First-principles data

Q: What does hybrid DFT (HSE06) give for ScZrGa in P4/nmm?
A: The bulk modulus B_0 is 84 GPa.

Q: What does DFT (PBEsol) give for CdZnSnO4 in No. 74?
A: The bulk modulus B_0 is 139 GPa.